Simulation summary

Calculations on boron diffusion toward the stepped Ir(211) surface from below (initial state: most stable subsurface site down to 2.15 Å, final state: most stable surface site, 1.4 B atoms nm⁻²) with RPBE + harmonic transition-state theory on rescaled rev-vdW-DF2 geometries and vibrations (remark: not checked against measurements; the saddle leads to a state with a displaced host atom) yield a log10 of the rate constant in s⁻¹ (200 °C) of 7.2, a log10 of the rate constant in s⁻¹ (300 °C) of 8.2 and a log10 of the rate constant in s⁻¹ (400 °C) of 8.9.
Calculations on the band of the Hf-Cl stretch of Cl bonded to Hf (the lower in wavenumber of 2 such; one mode per cell) at the reacting site after the step Si-O-H* + HfCl4 → Si-O-HfCl3* + HCl (earlier: SiCl4 binds at O-H and loses Cl as HCl, then H2O replaces the grafted group's Cl with OH, releasing HCl (three times)) on α-cristobalite SiO2(101) with 4.9 single silanols per nm² (1.6 nm² cell) with PBEsol (remark: the product may have lower forms) yield a mean length of the stretching bonds of 2.392 Å.
With HSE06, we obtain for a vacancy–vacancy defect pair (V_{O}–V_{O}) in ordered Hf0.5Zr0.5O2 (Pc, #7) (O sites coordinated by 2 Hf + 2 Zr (mean bond 2.19 Å) and by 2 Hf + 2 Zr (mean bond 2.19 Å), magnetic moment 1 μB for q = +1 and 0 μB for q = 0, q = +1 in its metastable geometry) (remark: such values missed their lab check) a relaxation energy (charge +1, from the geometry of charge 0) of 0.76 eV, a Huang Rhys factor (charge +1, from the geometry of charge 0) of 24, an effective phonon energy (charge +1, along the +1/0 configuration coordinate) of 23 meV, a relaxation energy (charge 0, from the geometry of charge +1) of 0.80 eV, a Huang Rhys factor (charge 0, from the geometry of charge +1) of 24 and an effective phonon energy (charge 0, along the +1/0 configuration coordinate) of 25 meV.
Calculations on Ni at the Σ5 (210)[001] symmetric tilt grain boundary in fcc Al (substituting on the most open Al site, one solute atom per 0.89 nm²) with r2SCAN (remark: this method missed its lab check; may depend on the cell's size) yield a segregation energy from a substitutional site in bulk Al (negative if bound) of 0.60 eV.
Calculations on a Ga atom (with a share of the trapped electrons; neighbours O at 1.91, 2.03, 2.05 and 2.19 Å; nearest metal Ga at 2.51 Å; 1.6 Å from the defect) at an O vacancy (charge 0; the missing O was bonded to 3 Ga; nearest metals Ga at 1.6 Å, Ga at 1.6 Å, Ga at 2.7 Å, Ga at 3.1 Å and Ga at 3.6 Å) in a-Ga2O3 with HSE06 on r2SCAN geometries (remark: such values missed their lab check; a learned potential made the glass) yield a quadrupole coupling C_Q of ⁷¹Ga of -30.3 MHz and a field-gradient asymmetry η of 0.34.
Calculations on a fluorine–germanium defect pair (F_{i}–Ge_{Zr}) in monoclinic zirconium oxide (P2_1/c, #14) (charge 0, spin 1/2, about C1 symmetry, nucleus: O with 3 Zr at 2.04 to 2.11 Å, 4.58 Å from the atom with the most spin) with PBEsol on HSE06 geometries (remark: a lower, rearranged state exists) yield an isotropic ¹⁷O hyperfine coupling a of -4.33 MHz, an axial ¹⁷O hyperfine coupling b (A∥ = a + 2b) of -4.81 MHz, a quadrupole coupling eQVzz/h of ¹⁷O of -0.64 MHz and a net spin on the atom (in its Voronoi cell) of 0.030 electrons.
Calculations on a vacancy–nitrogen defect pair (V_{P}–N_{P}) in zinc blende gallium(III) phosphide (F-43m, #216) (defect charge -1, C1 point symmetry) with RPBE at r2SCAN's lattice yield a mean distance from N to 4 Ga neighbours (for the defect's N, 64-site cell, one k-point) of 2.062 Å.
With optB88-vdW//rev-vdW-DF2, we obtain for CCCCC adsorbed on Al/Cu-terminated θ-CuAl2(101) (remark: the same calculation in rev-vdW-DF2 missed its lab check; the surface itself rearranges) a formation energy (against CH4(g) and H2(g)) of 9.54 eV.
Calculations on a Ga atom (with a share of the trapped electrons; neighbours O at 1.84, 1.89 and 1.92 Å; nearest metal Ga at 2.45 Å; 1.56 Å from the defect) at an O vacancy (charge 0; the missing O was bonded to 2 Ga and 1 Zn; nearest metals Ga at 1.6 Å, Ga at 1.6 Å, Zn at 2.3 Å, Ga at 2.9 Å and Ga at 3.2 Å) in amorphous Ga-Zn-O with Ga:Zn = 5:1 with LAK ΔSCF on r2SCAN geometries (remark: not checked against measurements; a learned potential made the glass) yield a core-level Ga 2p binding-energy shift (relative to its element's mean in the defect-free film) of -0.30 eV.
With rev-vdW-DF2, we obtain for the Nb_Si defect 3.1 Å beneath the Ni-terminated (100) surface of δ-Ni2Si (axis convention b < a < c) (remark: this method missed its lab check on pure metals; the clean slab may be magnetic) a substitution energy (Nb taken from solid Nb, Si returned to solid Si) of 1.75 eV.
With RPBE at r2SCAN's lattice, we obtain for a hydrogen–germanium defect pair (H_{i}–Ge_{C}) in carbon (Fd-3m, #227) (charge +1, C1 symmetry, local vibrational mode: the highest of 2, an asymmetric C-H-C stretch) (remark: rough, as the stretch pulls hard on its neighbours) a harmonic wavenumber (96-site cell, one k-point) of 2998 cm-1.
With r2SCAN, we obtain for the nearest metal to an H on metal at an O vacancy holding one H (charge +1) in a-InGaZnO (In:Ga:Zn = 1:3:6) (remark: such values missed their lab check; a learned potential made the glass; some sites include a lasting rearrangement of the glass) a size of the quadrupole coupling C_Q of ⁶⁷Zn (mean over 9 sites where that is Zn) of 24.7 MHz, a size of the quadrupole coupling C_Q of ⁶⁷Zn (lowest of 9 sites where that is Zn) of 13.2 MHz, a size of the quadrupole coupling C_Q of ⁶⁷Zn (highest of 9 sites where that is Zn) of 58.2 MHz, a scatter (1σ) of the size of the quadrupole coupling C_Q of ⁶⁷Zn (over 9 sites where that is Zn) of 13.9 MHz, a size of the quadrupole coupling C_Q of ⁷¹Ga (mean over 13 sites where that is Ga) of 16.2 MHz and a size of the quadrupole coupling C_Q of ⁷¹Ga (lowest of 13 sites where that is Ga) of 7.7 MHz.